Formula & Space group & Method & Electron Frohlich coupling & Electron polaron binding [meV] & Electron polaron mass [m_e] & Mean longitudinal polar phonon [meV] \\
\hline
NbS4 & C2/c, #15 & r2SCAN+rVV10 and r2SCAN & 0.152 & 5.1 & 0.65 & 33 \\